Calculated properties

formula & symmetry & case & method & remark & energy of formation [eV per atom] \\
\hline
GaInN2 & P3m1 & - & PET-OMat-S (machine-learned potential) & - & -0.17 \\
In$_{4}$Se$_{3}$S & No. 164 & P$\bar{3}$m1 ordered phase, 17% dissimilar pairs & PBE+D3 & doubtful: it includes the strain energy of another functional's geometry & -0.55 \\
In$_{2}$Al$_{4}$PAs$_{5}$ & No. 8 & - & PW91 & - & -0.45 \\
Mo$_{2}$Co & No. 225 & - & MACE-MPA-0 (machine-learned potential) & not the ground state & 0.64 \\
CdZnIn$_{4}$O$_{8}$ & No. 216 & - & SevenNet-0 (machine-learned potential) & - & -1.51 \\
InSc$_{2}$AlSe$_{6}$ & No. 146 & - & DFT (LDA) & doubtful: it includes the strain energy of another functional's geometry & -1.16 \\
ZnIn$_{2}$GeO$_{6}$ & No. 187 & - & DFT-PBEsol & - & -1.49 \\
Cs$_{2}$RbCrO$_{3}$ & No. 14 & - & PBE+U & - & -1.67 \\
LuAP & No. 8 & - & DFT-PBE & - & -3.06 \\
InGaO$_{3}$ & No. 62 & - & DFT (LDA) & doubtful: it includes the strain energy of another functional's geometry & -1.98 \\
BaSrZr$_{2}$O$_{6}$ & No. 225 & - & optB88-vdW & - & -3.72 \\
CuNi$_{2}$Sn & No. 225 & - & DFT-PBE & - & -0.14 \\